A neutral Bi vacancy in LiBiF4 (I41/a) (Bi-rich) was studied in DFT-r2SCAN, where its E_form equals 9.45 eV.
Within DFT-HSE06, Zn2La2SbAsO2 (001) (P4mm, #99) (top layer half a layer of Sb, then 2 Zn, from the bulk band edges) is found to have an IP of 5.25 eV.
Within r²SCAN+rVV10 with HSE06 band edges, a silver vacancy in Ag2CaSiSe4 (I222, #23) (growth conditions giving the lowest defect formation energy) (remark: Its formation energy is below zero at every Fermi level, so either the crystal takes up this defect in bulk, or a competing phase that would limit it isn't listed) is found to have an E_form at the VBM (q = 0) of -0.70 eV and an E_form at the VBM (q = -1) of -0.68 eV.
Within r²SCAN+rVV10, YTlI4 (C2/m, #12) is found to have a V/N of 42.9 Å³ per atom.
Migration of the potassium vacancy in ZnKP (P6_3/mmc, #194) (ion charge: 1, path: the easiest) was studied in HSE06 on a learned potential's paths, where its migration barrier equals 0.68 eV.
Interstitial zirconium diffusion in ordered crystalline ZnGaInO4 (net charge +4) was studied in DFT-r2SCAN (remark: In r2SCAN a form with the displaced host atom further from the guest, or the host further rearranged, lies up to 0.9 eV below the lowest compact form), where its energy barrier for migration along [0 1 0] equals 1.54 eV, its activation barrier for migration along the (1 0 -1) plane (upper bound) equals 2.04 eV and its upper bound to the energy barrier for migration in three dimensions equals 2.13 eV.
Sn3GeTe4 (11-20) (R3m, #160) (top layer half a layer of Sn2Te2, then SnGeTe2, from the bulk band edges) was studied in r²SCAN+rVV10, where its electron affinity χ equals 3.86 eV.
Within DFT-r2SCAN, bilayer ruthenate Ru2Ca3O7 (110) (top layer O (out of CaO), then Ca (out of CaO) and O) is found to have a surface energy of 1.43 J/m2.
Within r²SCAN with HSE06 band edges, N on Al's site in Ga3AlN4 (Pm) is found to have a free-to-bound emission linewidth at 300 K (hole capture in charge state 0) of 0.47 eV.
Within r²SCAN+U, double perovskite WCoCa2O6 (001) (top layer 2 O, then CoW and, on the other side, top layer Ca2O2, then 2 O) is found to have an avg. surface energy γ_s of 1.33 J/m2, an E_SS − E_V (filled surface states) of 0.34 eV and an azimuthally averaged mean surface stress (tensile > 0) of 1.0 N/m.
The (101) surface of Cu3Sn (I4/mmm) (ending in half a plane of Cu over Cu and Sn) was studied in DFT-r2SCAN, where its surface energy equals 0.92 J/m2.
Sc5SbTe5 (001) (C2/m, #12) (top layer half a layer of Te, then ScTe) was studied in r²SCAN+rVV10, where its direction-averaged surface stress (tensile positive) equals 0.5 N/m.
NbTe3 (P2_1/m, #11) was studied in r²SCAN+rVV10, where its exfoliation energy equals 27.5 meV Å⁻², its layer exfoliation energy (ΔE_exf) equals 75 meV atom⁻¹, its density of states D(E_F) of the free-standing layer equals 0.37 per eV per atom, its monolayer work function equals 4.42 eV and its layer height h from lowest to highest nucleus equals 6.67 angstrom.
Within PBE0, a pair made of substitutional germanium on the zirconium site and substitutional lanthanum on the zirconium site in monoclinic ZrO2 (P2_1/c, #14) is found to have an E_bind ((Ge_Zr–La_Zr)^{0} from Ge_Zr^{0} + La_Zr^{0}, isolated defects minus complex) of 0.98 eV, an E_bind ((Ge_Zr–La_Zr)^{-} from Ge_Zr^{0} + La_Zr^{-}, isolated defects minus complex) of 0.59 eV and an E_bind ((Ge_Zr–La_Zr)^{3-} from Ge_Zr^{2-} + La_Zr^{-}, isolated defects minus complex) of -0.14 eV.
A pair made of substitutional germanium on the indium site and substitutional hafnium on the indium site in bixbyite In2O3 was studied in DFT-HSE06, where its net spin moment at charge +2 equals 0 Bohr magnetons.
NiTl2I4Br2 (C2/m, #12) was studied in DFT-HSE06, where its calculated electronic band gap of a single layer equals 0.38 eV.